First-principles data

HSE06//r2SCAN+rVV10 gives the reaction H(g) → H(surface) on pristine bixbyite-type In$_2$O$_3$(111) after adsorption of 2.3 H/nm² (cell area 1.78 nm²) (remark: not checked against measurements; electrons probably enter the slab's conduction band, so it's sensitive to the cell and method; its electronic state is in doubt) a ΔE$_r$ averaged over coverage from 0 to this value of -2.81 eV. r2SCAN+rVV10 gives the reaction HCl(g) → HCl(surface, split or whole) on Si(111) terminated with 1 ML H (one per top Si atom) and loaded with 2.6 HCl/nm² (cell area 1.15 nm²) (remark: this method missed its lab check on metals; a rebuilt layer, which a real surface needn't reach) a ΔE$_r$ averaged over coverage from 0 to this value of -0.60 eV and an average ΔE of reaction over the coverage range from 1.7 per nm² to the present coverage of -1.07 eV. RPBE//r2SCAN+rVV10 gives the reaction I(g) → I(surface) on clean Cu(110) surface after uptake of 2.8 I atoms/nm² (cell area 0.72 nm²) (remark: r2SCAN+rVV10 missed its lab check) a ΔE$_r$ averaged over coverage from 0 to this value of -2.43 eV. HSE06//r2SCAN+rVV10 predicts that the reaction HF(g) → HF(surface, split or whole) on α-cristobalite SiO$_2$(101) with 4.9 preadsorbed F and 3.7 subsequently adsorbed HF per square nanometer (cell area 1.63 nm²) (remark: not checked against measurements; a rebuilt layer, which a real surface needn't reach) has a ΔE$_r$ averaged over coverage from 0 to this value of -0.41 eV and an average ΔE of reaction over the coverage range from 2.5 per nm² to the present coverage of -0.56 eV. HSE06//r2SCAN+rVV10 predicts that the reaction OH(surface) + 1/2 Br2(g) → Br(surface) + 1/2 O2(g) + 1/2 H2(g) on hydroxylated monoclinic HfO2(001), with 7.6 bridging OH per nm², after replacing 3.8 OH per nm² by Br (1.05 nm² cell) (remark: not checked against measurements) has a ΔE$_r$ averaged over coverage from 0 to this value of 2.08 eV. r2SCAN+rVV10 predicts that the reaction HF(g) → F(surface) + 1/2 H2(g) on originally adsorbate-free diamond(100) with rows of non-buckled dimers in 2×1 order, with 2.0 F nm⁻² added by adsorption (cell area 1.01 nm²) (remark: this method missed its lab check on metals; r2SCAN+rVV10's magnetism here may be an artefact) has a ΔE$_r$ averaged over coverage from 0 to this value of -1.16 eV. RPBE//r2SCAN+rVV10 predicts that the reaction Cl(g) → Cl(surface) on initially bare Ag(100), after adsorbing 9.0 Cl per nm² (1.33 nm² cell) (remark: r2SCAN+rVV10 missed its lab check; a rebuilt layer, which a real surface needn't reach) has a ΔE$_r$ averaged over coverage from 0 to this value of -2.34 eV. r2SCAN+rVV10 predicts that the reaction 1/2 O2(g) → O(surface) on clean Al(111) surface after uptake of 3.6 O atoms/nm² (cell area 0.83 nm²) (remark: this method missed its lab check) has a ΔE$_r$ averaged over coverage from 0 to this value of -4.79 eV and an average ΔE of reaction over the coverage range from 1.2 per nm² to the present coverage of -4.90 eV. rev-vdW-DF2//r2SCAN+rVV10 predicts that the reaction 1/2 H2(g) → H(surface) on initially bare Pt(111), after adsorbing 3.7 H per nm² (0.80 nm² cell) (remark: r2SCAN+rVV10 missed its lab check; r2SCAN+rVV10's magnetism here may be an artefact) has a ΔE$_r$ averaged over coverage from 0 to this value of -0.47 eV and an average ΔE of reaction over the coverage range from 1.2 per nm² to the present coverage of -0.45 eV. rev-vdW-DF2//r2SCAN+rVV10 gives the reaction 1/2 I2(g) → I(surface) on clean NiAl(110) surface after uptake of 13.0 I atoms/nm² (cell area 0.92 nm²) (remark: r2SCAN+rVV10 missed its lab check; a rebuilt layer, which a real surface needn't reach) a ΔE$_r$ averaged over coverage from 0 to this value of -0.78 eV and an average ΔE of reaction over the coverage range from 8.7 per nm² to the present coverage of 0.14 eV. rev-vdW-DF2//r2SCAN+rVV10 predicts that the reaction HF(g) → HF(surface, split or whole) on rearranged form of fluorinated β-Ga2O3(010), with terminal F and bridging F, after adsorbing 0.7 HF per nm² (1.37 nm² cell) (remark: not checked against measurements; a rebuilt layer, which a real surface needn't reach) has a ΔE$_r$ averaged over coverage from 0 to this value of -0.84 eV. rev-vdW-DF2//r2SCAN+rVV10 predicts that the reaction NH3(g) → N(surface) + 3/2 H2(g) on initially bare Ru(0001), after adsorbing 15.9 N per nm² (0.76 nm² cell) (remark: r2SCAN+rVV10 missed its lab check; a rebuilt layer, which a real surface needn't reach) has a ΔE$_r$ averaged over coverage from 0 to this value of 0.75 eV. r2SCAN+rVV10 predicts that the reaction O(surface) + 2 HF(g) → 2 F(surface) + H2O(g) on pristine monoclinic ZrO$_2$($\bar{1}$11) slab after swapping 10.5 O atoms per nm² for 2 F atoms each (cell area 1.33 nm²) (remark: not checked against measurements; a rebuilt layer, which a real surface needn't reach) has a ΔE$_r$ averaged over coverage from 0 to this value of -1.71 eV and an average ΔE of reaction over the coverage range from 6.8 per nm² to the present coverage of -1.32 eV. rev-vdW-DF2//r2SCAN+rVV10 predicts that the reaction HCl(g) → Cl(surface) + 1/2 H2(g) on clean Pd(110) surface after uptake of 7.0 Cl atoms/nm² (cell area 0.86 nm²) (remark: r2SCAN+rVV10 missed its lab check; its electronic state is in doubt; r2SCAN+rVV10's magnetism here may be an artefact) has a ΔE$_r$ averaged over coverage from 0 to this value of -0.90 eV. r2SCAN+rVV10 gives the reaction 1/2 Br2(g) → Br(surface) on initially bare RuAl(110), after adsorbing 8.0 Br per nm² (1.00 nm² cell) (remark: this method missed its lab check; r2SCAN+rVV10's magnetism here may be an artefact) a ΔE$_r$ averaged over coverage from 0 to this value of -2.25 eV and an average ΔE of reaction over the coverage range from 4.0 per nm² to the present coverage of -2.08 eV. rev-vdW-DF2//r2SCAN+rVV10 predicts that the reaction 1/2 O2(g) → O(surface) on initially bare W(110), after adsorbing 7.1 O per nm² (0.85 nm² cell) (remark: r2SCAN+rVV10 missed its lab check) has a ΔE$_r$ averaged over coverage from 0 to this value of -4.34 eV and an average ΔE of reaction over the coverage range from 4.7 per nm² to the present coverage of -4.32 eV. HSE06//r2SCAN+rVV10 predicts that the reaction HF(g) → HF(surface, split or whole) on (10$\bar{1}$0) face of β-Si$_3$N$_4$, initially adsorbate-free, following HF uptake of 3.0 molecules/nm² (cell area 1.32 nm²) (remark: not checked against measurements; a rebuilt layer, which a real surface needn't reach) has a ΔE$_r$ averaged over coverage from 0 to this value of -4.68 eV and an average ΔE of reaction over the coverage range from 2.3 per nm² to the present coverage of -4.37 eV. RPBE//r2SCAN+rVV10 predicts that the reaction HF(g) → HF(surface, split or whole) on InP(110) (initially clean) + 2.0 HF(ads) per nm² (cell area 1.47 nm²) (remark: r2SCAN+rVV10 missed its lab check on metals; a rebuilt layer, which a real surface needn't reach) has a ΔE$_r$ averaged over coverage from 0 to this value of -0.68 eV and an average ΔE of reaction over the coverage range from 0.7 per nm² to the present coverage of -0.73 eV. RPBE//r2SCAN+rVV10 predicts that the reaction Cl(g) → Cl(surface) on initially bare NiSi(010), in the setting Pnma, whose b is the shortest axis, after adsorbing 0.9 Cl per nm² (1.13 nm² cell) (remark: not checked against measurements; the starting surface has a lower form) has a ΔE$_r$ averaged over coverage from 0 to this value of -3.36 eV. rev-vdW-DF2//r2SCAN+rVV10 gives the reaction S(surface) + HF(g) + 1/2 H2(g) → F(surface) + H2S(g) on monolayer MoS2, after replacing 1.4 S per nm² by F (1.40 nm² cell) (remark: not checked against measurements) a ΔE$_r$ averaged over coverage from 0 to this value of 2.21 eV. r2SCAN+rVV10 gives the reaction H2S(g) → S(surface) + H2(g) on clean Ir(111) surface after uptake of 15.7 S atoms/nm² (cell area 0.76 nm²) (remark: this method missed its lab check; a rebuilt layer, which a real surface needn't reach) a ΔE$_r$ averaged over coverage from 0 to this value of -0.77 eV. rev-vdW-DF2//r2SCAN+rVV10 predicts that the reaction HCl(g) → HCl(surface, split or whole) on originally adsorbate-free (111) facet of bixbyite Y$_2$O$_3$ after an uptake of 6.2 HCl per nm² (cell area 1.94 nm²) (remark: not checked against measurements; a rebuilt layer, which a real surface needn't reach) has a ΔE$_r$ averaged over coverage from 0 to this value of -1.94 eV and an average ΔE of reaction over the coverage range from 4.6 per nm² to the present coverage of -0.84 eV. r2SCAN+rVV10 predicts that the reaction 1/2 Cl2(g) → Cl(surface) on clean Mo(110) surface after uptake of 7.2 Cl atoms/nm² (cell area 0.84 nm²) (remark: this method missed its lab check) has a ΔE$_r$ averaged over coverage from 0 to this value of -3.14 eV and an average ΔE of reaction over the coverage range from 4.8 per nm² to the present coverage of -2.88 eV. RPBE//r2SCAN+rVV10 gives the reaction O(surface) + 2 HCl(g) → 2 Cl(surface) + H2O(g) on initially clean a-Al$_2$O$_3$ after O → 2 Cl exchange at 5.4 O sites per nm² (cell area 1.11 nm²) (remark: not checked against measurements; a rebuilt layer, which a real surface needn't reach; one patch of a glass that a learned potential made) a ΔE$_r$ averaged over coverage from 0 to this value of -0.47 eV and an average ΔE of reaction over the coverage range from 2.7 per nm² to the present coverage of 0.12 eV.